First-principles data

Calculations on a Hf atom (bonded to 7 O at 2.00 to 2.31 Å; 2.4 Å from the defect's centre; 1.4 Å into the amorphous HfO2 from the interface) at an O vacancy with added 2 H (charge +4; 0.5 Å into the amorphous InGaZn4O7 from the interface) in a stack of amorphous InGaZn<sub>4</sub>O<sub>7</sub> with an amorphous HfO<sub>2</sub> overlayer with PBEsol ΔSCF on HSE06 geometries (remark: atoms' shifts narrowly missed their lab check; one small model of the interface; includes a wider rearrangement of the stack; an unsure alignment; atoms move off their sites; the passivant doesn't stay bonded at the defect; the defect has rebonded away from its first site; the frozen core made Hf's shifts 21% too large in test molecules) yield a core-level shift (CLS) of Hf 4f from its mean binding energy inside the pristine (defect-free) amorphous HfO<sub>2</sub> of 0.56 eV, an initial-state component of the Hf 4f binding-energy shift, referenced to the average peak position inside the pristine a-HfO<sub>2</sub> of 0.61 eV and a core-hole screening part of the hafnium 4f XPS peak shift from the mean position inside the defect-free amorphous HfO<sub>2</sub> layer of -0.05 eV. Calculations on O on C's site with added H near the interface of SiO2 on 4H-SiC(11-20) (2.5 Å into the 4H-SiC from interface 1) with HSE06 hybrid DFT (remark: one site in one model; includes a wider rearrangement of the stack; not checked against measurements) yield a H binding energy at fixed charge state q = +2 (free-atom reference, positive = bound) of 2.94 eV. Calculations on the reaction of Al(OH)<sub>2</sub>F with H<sub>2</sub>O to form Al(OH)<sub>3</sub> and HF in the gas phase with collision-limit rate theory on PBE0-D3(BJ)//ωB97X-D3(BJ) (remark: the same calculation in ωB97M-V missed its lab check on rates; no saddle was found, and the real rate may be far lower) yield a log10 k<sub>∞</sub> at 100 °C (upper limit, k<sub>∞</sub> in cm³ molecule⁻¹ s⁻¹) of -16.3, a log10 k<sub>∞</sub> at 200 °C (upper limit, k<sub>∞</sub> in cm³ molecule⁻¹ s⁻¹) of -15.0, a log10 k<sub>∞</sub> at 300 °C (upper limit, k<sub>∞</sub> in cm³ molecule⁻¹ s⁻¹) of -14.0 and a log10 k<sub>∞</sub> at 400 °C (upper limit, k<sub>∞</sub> in cm³ molecule⁻¹ s⁻¹) of -13.4. With DFT-LDA, we obtain for a (001) superlattice of perovskite BaTiO3 and BaSnO3 (3 and 1 cation planes in turn, stress-free, space group Amm2, pseudocubic axes a ≤ b, single domain at 0 K and fixed strain) (remark: the same calculation in r2SCAN+rVV10 missed its lab check; the cell is polar, so this may be a frozen ferroelectric's response; its symmetry isn't settled) a mean static relative permittivity of 41.3, a static k value (out of plane) of 51.3, a static relative permittivity along the a axis of 36.3, a static ε<sub>r</sub> along b of 36.3 and a c-axis static dielectric constant of 51.3.